{"formula": "Hf3Pt2NiSi3", "sg": "Imm2", "xc": "GGA-PBEsol", "hole effective mass (harmonic mean over directions) [m_0]": 0.741}
{"formula": "ZnAl2O4", "sg": "Cmcm", "xc": "SevenNet-l3i5+D3(BJ) (machine-learned potential)", "softest optical mode frequency at q = 0 (negative if unstable) [cm-1]": 72.13}
{"formula": "RuO4", "sg": "C2/c", "case": "+1% (001) biaxial strain", "xc": "r²SCAN+D3(BJ)", "longest O bond length in the first coordination shell [angstrom]": 1.689, "ε_⊥ (normal to the (001) plane) [%]": -0.483}
{"formula": "VC", "sg": "Cmcm", "case": "same cell size and shape as VB", "xc": "vdW-DF3-opt2", "density of electronic states g(E) within roughly 0.2 eV on either side of the Fermi level [states/eV per atom]": 0.798, "average Fermi velocity [10⁵ m/s]": 3.608}
{"formula": "V5Al2C3", "sg": "R-3m", "xc": "optPBE-vdW", "remark": "doubtful: it includes the strain energy of another functional's geometry", "ΔE_f [eV/atom]": -0.6}
{"formula": "K5AuAs2", "sg": "R-3m", "xc": "rVV10", "calculated band gap [eV]": 0.7}
{"formula": "Li4MnPd5", "sg": "P4/mmm", "xc": "r²SCAN", "remark": "not the ground state", "density [g/cm^3]": 7.612, "average nearest-neighbor distance [angstrom]": 2.579, "lattice parameter a [angstrom]": 2.992, "c [angstrom]": 14.98, "average distance from the Li site to its first coordination shell [angstrom]": 2.732}
{"formula": "TiNbZn4", "sg": "F-43m", "xc": "DFT-LDA", "density of electronic states g(E) within roughly 0.2 eV on either side of the Fermi level [states/eV per atom]": 1.138}
{"formula": "BeAg2SnSe4", "sg": "I-42m", "xc": "PET-MAD-S 1.6 (machine-learned potential)", "elastic stiffness coefficient c44 [GPa]": 24.35, "Poisson's ratio (Hill)": 0.336, "polycrystalline P-wave velocity [km s⁻¹]": 3.743, "speed of sound (shear waves, polycrystal) [km s⁻¹]": 1.860, "θ_D from the mean sound velocity [K]": 214.0}
{"formula": "IrAlO4", "sg": "Pmmn", "xc": "AM05", "density of electronic states g(E) within roughly 0.4 eV on either side of the Fermi level [states/eV per atom]": 0.351}
{"formula": "CaZnPH", "sg": "R-3m", "xc": "HSE12", "effective mass of electrons [m_0]": 0.40}
{"formula": "NbRu4Al3", "sg": "I4/mmm", "xc": "r²SCAN", "V/N [Å^3/atom]": 14}